- MgTiZnGa (space group Pmmm): DFT (PBEsol) (remark: without LO-TO splitting) highest phonon wavenumber at q = 0 (without LO–TO splitting) 324 cm-1
- TaNbSi2P2 (space group Pm): DFT (PBEsol) (remark: without LO-TO splitting) highest phonon wavenumber at q = 0 (without LO–TO splitting) 405 cm-1
- CaO$_3$Zn$_2$ (space group P3m1, trigonal), at a pressure of 12 GPa: DFT (PBEsol) (remark: without LO-TO splitting) highest phonon wavenumber at q = 0 (without LO–TO splitting) 648 cm-1
- CrOs$_3$ (space group Pmmn, orthorhombic): MACE-MPA-0 (machine-learned potential) (remark: without LO-TO splitting) highest phonon wavenumber at q = 0 (without LO–TO splitting) 226 cm-1
- CuRu$_3$ (space group Pmm2, orthorhombic): MACE-MPA-0 (machine-learned potential) (remark: without LO-TO splitting) highest phonon wavenumber at q = 0 (without LO–TO splitting) 216 cm-1
- NbPd$_2$Si$_4$Zr (space group Pm, monoclinic): PET-OMAD-S (machine-learned potential) (remark: without LO-TO splitting) highest phonon wavenumber at q = 0 (without LO–TO splitting) 423 cm-1
- FrKLiAuTe2 (space group P3m1, trigonal): PET-MAD-S 1.6 (machine-learned potential) (remark: without LO-TO splitting) highest phonon wavenumber at q = 0 (without LO–TO splitting) 324 cm-1
- Ag$_5$Co$_6$Nb (space group Cmmm, orthorhombic): SevenNet-l3i5 (machine-learned potential) (remark: without LO-TO splitting) highest phonon wavenumber at q = 0 (without LO–TO splitting) 228 cm-1
- MnNi$_2$V (space group I4/mmm, tetragonal): DFT (PBEsol) (remark: doubtful; without LO-TO splitting) highest phonon wavenumber at q = 0 (without LO–TO splitting) 287 cm-1
- LiF2H (space group R-3m), +4.5% biaxial strain in the (11-20) plane, other dimensions held: DFT (PBEsol) (remark: without LO-TO splitting) highest phonon wavenumber at q = 0 (without LO–TO splitting) 1701 cm-1
- TiV$_5$ (space group Cmmm, orthorhombic): HSE06 hybrid DFT (remark: without LO-TO splitting) highest phonon wavenumber at q = 0 (without LO–TO splitting) 283 cm-1
- Mg$_5$Se$_4$SnTe$_2$ (space group Pmm2, orthorhombic): PET-OMAD-S (machine-learned potential) (remark: without LO-TO splitting) highest phonon wavenumber at q = 0 (without LO–TO splitting) 257 cm-1
- Ag$_4$MgTi (space group Cmmm, orthorhombic): HSE12 (remark: without LO-TO splitting) highest phonon wavenumber at q = 0 (without LO–TO splitting) 249 cm-1
- Co$_3$Fe$_2$Pt (space group P$\bar{3}$m1, trigonal): PET-OMat-S (machine-learned potential) (remark: without LO-TO splitting) highest phonon wavenumber at q = 0 (without LO–TO splitting) 260 cm-1
- Cl$_6$RhSr (space group R$\bar{3}$m, rhombohedral): SevenNet-0 (machine-learned potential) (remark: without LO-TO splitting) highest phonon wavenumber at q = 0 (without LO–TO splitting) 308 cm-1
- Ag$_4$In$_3$Sb (space group Cmmm, orthorhombic): PET-OMat-S (machine-learned potential) (remark: without LO-TO splitting) highest phonon wavenumber at q = 0 (without LO–TO splitting) 143 cm-1
- BiLi$_5$O$_5$ (space group C2/m, monoclinic): MACE-MPA-0 (machine-learned potential) (remark: without LO-TO splitting) highest phonon wavenumber at q = 0 (without LO–TO splitting) 602 cm-1
- BrHf$_2$IN$_2$ (space group Pmm2, orthorhombic): PET-OMAD-S+D3(BJ) (machine-learned potential) (remark: without LO-TO splitting) highest phonon wavenumber at q = 0 (without LO–TO splitting) 676 cm-1
- Al$_6$Co$_5$Pt (space group Cmmm, orthorhombic): PET-OMat-S (machine-learned potential) (remark: without LO-TO splitting) highest phonon wavenumber at q = 0 (without LO–TO splitting) 387 cm-1
- CaFe$_4$Ge$_4$La (space group P4/mmm, tetragonal): MACE-MPA-0 (machine-learned potential) (remark: doubtful: it relaxed to a cell whose proportions differ from the given one's by over 8%; without LO-TO splitting) highest phonon wavenumber at q = 0 (without LO–TO splitting) 202 cm-1
- Pb$_3$S$_3$SeZn (space group R3m, rhombohedral): PET-OMAD-S (machine-learned potential) (remark: without LO-TO splitting) highest phonon wavenumber at q = 0 (without LO–TO splitting) 246 cm-1
- Se$_2$TaZr (space group P6$_3$/mmc, hexagonal): HSE06 hybrid DFT (remark: without LO-TO splitting) highest phonon wavenumber at q = 0 (without LO–TO splitting) 297 cm-1
- Ag$_2$HfO$_6$Te (space group R3, rhombohedral): SevenNet-l3i5 (machine-learned potential) (remark: without LO-TO splitting) highest phonon wavenumber at q = 0 (without LO–TO splitting) 634 cm-1
- Al$_2$AsGa$_2$In$_2$N$_5$ (space group C2, monoclinic): PET-MAD-S 1.6 (machine-learned potential) (remark: without LO-TO splitting) highest phonon wavenumber at q = 0 (without LO–TO splitting) 681 cm-1